* cubic Cu$_{2}$O(110) with a cubic CuI(110) overlayer, fit 2: r2SCAN+rVV10 with HSE06 band edges VBM of CuI relative to Cu$_{2}$O 0.329 eV, CBM of CuI relative to Cu$_{2}$O 0.933 eV